Calculated properties

r2SCAN predicts that Ag as a dilute alloying solute in lanthanum iridium oxide (La₃Ir₃O₁₁) (Pn-3, no. 201) (remark: it replaces La; with a chemical potential of -7.81 eV for the replaced atom) has an enthalpy of solution from the pure element of 1.64 eV.
r2SCAN+rVV10 gives Ge as a dilute alloying solute in orthorhombic black phosphorus (remark: it replaces P) an enthalpy of solution from the pure element of 0.61 eV, an enthalpy of solution at saturation of 0.65 eV and a ΔV on adding the solute of 1.8 Å³ per solute atom.
r2SCAN gives a dilute Co solute in HfMnSb2 (P-3m1) (remark: it replaces Mn; with a chemical potential of -0.35 eV for the replaced atom) an enthalpy of solution from the pure element of 0.52 eV.
r2SCAN gives S as a dilute alloying solute in titanium mononitride (TiN) (remark: it replaces N; with a chemical potential of -2.92 eV for the replaced atom) an enthalpy of solution from the pure element of 0.24 eV.
r2SCAN predicts that a dilute Al solute in L12 MnNi3 (Pm-3m) (remark: it replaces Mn; with a chemical potential of -0.81 eV for the replaced atom) has an enthalpy of solution from the pure element of -1.63 eV.
r2SCAN predicts that Co as a dilute alloying solute in cubic antiperovskite manganese copper nitride (remark: it replaces Cu; with a chemical potential of 0.0 eV for the replaced atom) has an enthalpy of solution from the pure element of 0.22 eV.
r2SCAN predicts that Bi as a dilute alloying solute in ruthenium aluminum boride (Ru₄Al₃B₂) (P4/mmm, no. 123) (remark: it replaces Al; with a chemical potential of -1.45 eV for the replaced atom) has an enthalpy of solution from the pure element of 2.51 eV.
r2SCAN predicts that W as a dilute alloying solute in scandium monogermanide (ScGe) (Cmcm, no. 63) (remark: it replaces Sc; with a chemical potential of -1.79 eV for the replaced atom) has an enthalpy of solution from the pure element of 1.18 eV.
r2SCAN predicts that a dilute Sc solute in SmRhSn (P-62m) (remark: it replaces Sm; with a chemical potential of -1.79 eV for the replaced atom) has an enthalpy of solution from the pure element of -1.46 eV.
r2SCAN gives Ti as a dilute alloying solute in zirconium germanide (Zr₃Ge) (P4₂/n, no. 86) (remark: it replaces Zr; with a chemical potential of 0.0 eV for the replaced atom) an enthalpy of solution from the pure element of 0.20 eV.
r2SCAN gives Si as a dilute alloying solute in hexagonal tungsten carbide (P-6m2, no. 187) (remark: it replaces C; with a chemical potential of -0.35 eV for the replaced atom) an enthalpy of solution from the pure element of 3.12 eV.
r2SCAN gives Pt as a dilute alloying solute in orthorhombic tungsten semicarbide (remark: it replaces W; with a chemical potential of 0.0 eV for the replaced atom) an enthalpy of solution from the pure element of 1.58 eV.
r2SCAN gives Se as a dilute alloying solute in Co-Al compound Co₂Al₉ (P2₁/c, no. 14) (remark: it replaces Al; with a chemical potential of -0.06 eV for the replaced atom) an enthalpy of solution from the pure element of 0.53 eV.
r2SCAN predicts that a dilute Cu solute in ZrPtSi (Pnma) (remark: it replaces Pt; with a chemical potential of -1.75 eV for the replaced atom) has an enthalpy of solution from the pure element of 0.00 eV.
r2SCAN gives dilute O replacing N in aluminum titanium nitride (AlTi₇N₈) (Fm-3m, no. 225) (remark: with a chemical potential of -2.84 eV for the replaced atom) an enthalpy of solution from the pure element of -4.56 eV.
r2SCAN gives a dilute Ga solute in kagome FeSn (P6/mmm) (remark: it replaces Sn; with a chemical potential of 0.0 eV for the replaced atom) an enthalpy of solution from the pure element of -0.30 eV.
r2SCAN gives Rh as a dilute alloying solute in WC-type molybdenum mononitride (P-6m2, no. 187) (remark: it replaces Mo; with a chemical potential of 0.0 eV for the replaced atom) an enthalpy of solution from the pure element of 1.35 eV.
r2SCAN predicts that a dilute Nb solute in C54 TiGe2 (Fddd) (remark: it replaces Ti; with a chemical potential of -1.33 eV for the replaced atom) has an enthalpy of solution from the pure element of -1.18 eV.
r2SCAN gives Y as a dilute alloying solute in chromium gallium carbide (Cr₂GaC) (P6₃/mmc, no. 194) (remark: it replaces Cr; with a chemical potential of -0.17 eV for the replaced atom) an enthalpy of solution from the pure element of -0.31 eV.
r2SCAN predicts that a dilute Ir solute in rock-salt ZrC (Fm-3m) (remark: it replaces Zr; with a chemical potential of -2.01 eV for the replaced atom) has an enthalpy of solution from the pure element of 2.65 eV.
r2SCAN gives dilute B replacing Si in beta-Mn₃Al₉Si (remark: with a chemical potential of -0.37 eV for the replaced atom) an enthalpy of solution from the pure element of 0.86 eV.
r2SCAN predicts that Ta as a dilute alloying solute in tetragonal pentamolybdenum trisilicide (I4/mcm, no. 140) (remark: it replaces Mo; with a chemical potential of -0.31 eV for the replaced atom) has an enthalpy of solution from the pure element of -0.81 eV.
r2SCAN gives a dilute Si solute in CaPdIn2 (Cmcm) (remark: it replaces In; with a chemical potential of -0.55 eV for the replaced atom) an enthalpy of solution from the pure element of -0.02 eV.
r2SCAN+rVV10 gives Cu as a dilute alloying solute in platinum ditelluride (PtTe₂) (P-3m1, no. 164) (remark: it replaces Pt; with a chemical potential of -1.28 eV for the replaced atom) an enthalpy of solution from the pure element of -0.08 eV.
r2SCAN+rVV10 gives Mn as a dilute alloying solute in graphite (carbon) (P6₃/mmc, no. 194) (remark: it replaces C) an enthalpy of solution from the pure element of 4.72 eV, an enthalpy of solution at saturation of 4.87 eV, a ΔV on adding the solute of 4.1 Å³ per solute atom and a solute magnetic moment of 2.3 Bohr magnetons.
r2SCAN gives Ga as a dilute alloying solute in γ-titanium aluminide (remark: it replaces Al; with a chemical potential of -0.74 eV for the replaced atom) an enthalpy of solution from the pure element of -0.89 eV.
r2SCAN gives Mn as a dilute alloying solute in theta-tantalum mononitride (P-6m2, no. 187) (remark: it replaces Ta; with a chemical potential of -1.59 eV for the replaced atom) an enthalpy of solution from the pure element of 0.45 eV.
r2SCAN gives Ca as a dilute alloying solute in B2 ruthenium aluminide (remark: it replaces Al; with a chemical potential of -1.42 eV for the replaced atom) an enthalpy of solution from the pure element of 2.33 eV.
r2SCAN predicts that Cu as a dilute alloying solute in niobium vanadium phosphide (NbVP) (Pnma, no. 62) (remark: it replaces P; with a chemical potential of -2.75 eV for the replaced atom) has an enthalpy of solution from the pure element of -0.40 eV.
r2SCAN gives a dilute Ge solute in hcp Hf (P63/mmc) (remark: it replaces Hf) an enthalpy of solution from the pure element of -0.64 eV, an enthalpy of solution at saturation of 1.51 eV and a ΔV on adding the solute of -9.7 Å³ per solute atom.
r2SCAN predicts that Si as a dilute alloying solute in Sc-Co-Ga compound Sc₃CoGa₅ (P-62m, no. 189) (remark: it replaces Ga; with a chemical potential of -0.79 eV for the replaced atom) has an enthalpy of solution from the pure element of -1.06 eV.
r2SCAN predicts that Mn as a dilute alloying solute in D019 Fe₃Sn (P6₃/mmc, no. 194) (remark: it replaces Fe; with a chemical potential of 0.0 eV for the replaced atom) has an enthalpy of solution from the pure element of -0.07 eV.